r2SCAN molecular dynamics predicts that the recoil ejection of Cl from the surface of surface obtained by adding 5.1 HCl units per nm² to clean Si(100) with p(2×2) dimer buckling (outward normal impulse on an outermost chlorine atom bound to 1 surface silicon atom, recoil energy 5.14 eV, one trajectory in a 1.18 nm² simulation cell at 0 K) has a rise in potential energy 10.11 fs into the simulation of 0.95 eV, a rise in potential energy 22.4 fs into the simulation of 2.11 eV, a rise in potential energy 35.6 fs into the simulation of 2.96 eV, a rise in potential energy 55.4 fs into the simulation of 3.79 eV and a rise in potential energy 79.6 fs into the simulation of 4.23 eV.